Simulation summary

[DFT (PBE)] CoNi9Pt2 (P4/mmm): average volume per atom = 11.8 Å³/atom